First-principles data

Q: What does SevenNet-l3i5+D3(BJ) (machine-learned potential) give for MgBi2Te4 (R-3m, No. 166)?
A: The shear modulus (Hill average) is 18.51 GPa, the Young's modulus (Hill average) is 47.59 GPa, the elastic constant C11 is 66.58 GPa, the elastic constant C12 is 24.02 GPa, the elastic constant C13 is 27.23 GPa and the elastic constant C33 is 46.67 GPa.

Task: estimate the DFT-PBEsol result for In2Ge2S7 (C2/m, No. 12).
Answer: calculated band gap 0.00 eV

Q: What does DFT-r2SCAN give for AgGaSO5 (C2/c)?
A: The formation energy is -1.37 eV/atom.

Q: What does DFT-PBEsol give for ReNi2 (Cmcm, No. 63)?
A: The bulk modulus is 299 GPa.

Q: What does PET-OMAD-S (machine-learned potential) give for KIrS2 (P63/mmc, No. 194)?
A: The elastic constant C44 is 32.93 GPa, the Poisson's ratio (Hill average) is 0.278, the longitudinal speed of sound in a polycrystal is 4.379 km/s, the transverse speed of sound in a polycrystal is 2.428 km/s and the elastic Debye temperature is 299.5 K.

Q: What does DFT-PBEsol give for HfCuAg3Zn (R3m, No. 160)?
A: The density of states within about 0.2 eV of the Fermi level is 0.266 states/eV per atom.

Task: estimate the DFT-r2SCAN result for Au2Zn (Cmc21, No. 36) (keeping the Au2Al lattice).
Answer: mean distance to the nearest neighbour 2.684 Å and mean distance from the Zn site to its 11 nearest neighbours 2.843 Å

Task: estimate the DFT (LDA) result for FeAlO4 (P21/c) (remark: not the ground state; doubtful: it includes the strain energy of another functional's geometry).
Answer: formation energy -2.22 eV/atom

Task: estimate the DFT-r2SCAN result for SrPdAg4 (P-6m2) (-3% biaxial strain in the (10-10) plane).
Answer: lattice constant c 4.432 Å, density 8.536 g/cm³, mean distance to the nearest neighbour 2.807 Å, shortest distance from Sr to its first shell of neighbours 3.180 Å, longest distance from Sr to its first shell of neighbours 3.641 Å and strain normal to the (10-10) plane 3.530 %

Q: What does PET-OMAD-S (machine-learned potential) give for SrNbNO2 (Ima2, No. 46)?
A: The lowest optical phonon at the zone centre (negative if imaginary) is -73.03 cm⁻¹.

Task: estimate the EAM (force field) result for L12 Ni3Fe (-2% [110] uniaxial strain).
Answer: lowest optical phonon at the zone centre (negative if imaginary) 204.0 cm⁻¹

Q: What does HSE06+D3(BJ) give for aluminum monoselenide (R3m, No. 160)?
A: The calculated smallest direct gap is 2.980 eV.